First-principles data

| Crystal | Space group | Method | Remark | Energy of mixing from Tl2CS3 and Tl2CSe3 in the C2/c structure [meV/atom] |
|---|---|---|---|---|
| Tl2CSe2S | Cc | DFT-LDA | doubtful: it includes the strain energy of another functional's geometry | -3.616 |
| Tl4C2Se5S | P1 | HSE06 hybrid DFT | doubtful: it includes the strain energy of another functional's geometry | -2.082 |